DFT results

Compound; System; Functional; Remark; Result
4H-SiC; N–F complex (N_{C}–F_{C}), in its lowest form at each charge; HSE06; not checked against measurements; "change in formation energy at a hydrostatic volume change of -1.5% (charge 0) 113 meV; change in formation energy at a hydrostatic volume change of +1.5% (charge 0) -117 meV; change in formation energy at -2% biaxial strain in the (001) plane (charge 0) -196 meV; change in formation energy at +2% biaxial strain in the (001) plane (charge 0) 60 meV; change in formation energy at -1% strain under uniaxial stress along [100] in the most favourable orientation (charge 0) -145 meV; change in formation energy at +1% strain under uniaxial stress along [100] in the most favourable orientation (charge 0) -40 meV"
amorphous InGaZnO_x (In/Ga/Zn molar ratio 10/1/1); "O atom (bonded to 3 In; 3.37 Å from the defect) at an O vacancy (charge 0; the missing O was bonded to 4 In; nearest metals In at 1.7 Å, In at 2.3 Å, In at 2.6 Å, In at 2.7 Å and Ga at 3.4 Å)"; HSE06 on r2SCAN geometries; "such values missed their lab check; a learned potential made the glass; it may ionize in a larger cell"; quadrupole coupling C_Q of ¹⁷O 5.00 MHz